Computed values

ScHfCu (#129) / N12 / average volume per atom 18.7 Å³ per atom